A neutral missing Ta atom (VTa) in Fr2TlTaO4 (Imm2) (calculated in a cell of 32 atoms) was studied in HSE06 hybrid DFT, where its calculated widest gap near the Fermi level equals 2.503 eV, its calculated gap between filled and empty levels equals 2.503 eV, its net spin moment of the cell equals 5 μB and its largest spin moment on one atom equals 1.486 μB.